Computed values

## CeEu3O6 in R-3
r2SCAN results
mean Bader basin volume (Ce): 16.0 Å³
mean Bader basin volume (Eu): 17.2 Å³
mean Bader basin volume (O): 16.4 Å³

## Zr3NiAl2C in Fd-3m
r2SCAN results
mean Bader basin volume (Zr): 14.8 Å³
mean Bader basin volume (Ni): 22.9 Å³
mean Bader basin volume (Al): 14.6 Å³
mean Bader basin volume (C): 14.8 Å³

## KBe2ScF8 in C2/m
r2SCAN results
mean Bader basin volume (K): 20.9 Å³
mean Bader basin volume (Be): 1.3 Å³
mean Bader basin volume (Sc): 8.1 Å³
mean Bader basin volume (F): 16.3 Å³

## NaAgGa2S4 in I-4
r2SCAN results
mean Bader basin volume (Na): 9.7 Å³
mean Bader basin volume (Ag): 23.2 Å³
mean Bader basin volume (Ga): 12.6 Å³
mean Bader basin volume (S): 29.9 Å³

## Dy2Rh3Ge5 in Ibam
r2SCAN results
mean Bader basin volume (Dy): 16.6 Å³
mean Bader basin volume (Rh): 19.3 Å³
mean Bader basin volume (Ge): 17.1 Å³

## ScZr2Ni2 in C2/m
r2SCAN results
mean Bader basin volume (Sc): 13.4 Å³
mean Bader basin volume (Zr): 17.9 Å³
mean Bader basin volume (Ni): 20.1 Å³

## VNiZn in I4mm
r2SCAN results
mean Bader basin volume (V): 11.1 Å³
mean Bader basin volume (Ni): 12.8 Å³
mean Bader basin volume (Zn): 13.1 Å³

## KBrO4 in Pnma
r2SCAN results
mean Bader basin volume (K): 19.8 Å³
mean Bader basin volume (Br): 9.2 Å³
mean Bader basin volume (O): 17.3 Å³

## SrAu4 in I4/mmm
r2SCAN results
mean Bader basin volume (Sr): 17.4 Å³
mean Bader basin volume (Au): 23.1 Å³

## Ag5ZnF8 in I-4
r2SCAN results
mean Bader basin volume (Ag): 16.3 Å³
mean Bader basin volume (Zn): 9.0 Å³
mean Bader basin volume (F): 11.4 Å³

## Ti4V2O9 in Cc
r²SCAN+U results
mean Bader basin volume (Ti): 7.6 Å³
mean Bader basin volume (V): 9.3 Å³
mean Bader basin volume (O): 12.2 Å³

## Fe9Ti7O24 in P1
r²SCAN+U results
mean Bader basin volume (Fe): 9.0 Å³
mean Bader basin volume (Ti): 7.0 Å³
mean Bader basin volume (O): 12.2 Å³